Calculated properties

Task: estimate the GGA-PBEsol result for In4Ag3 (R-3m, #166).
Answer: volume 21.0 Å³ per atom

Task: estimate the MACE-MPA-0 (machine-learned potential) result for TlSc3O (Pm-3m, #221).
Answer: E_form -1.46 eV per atom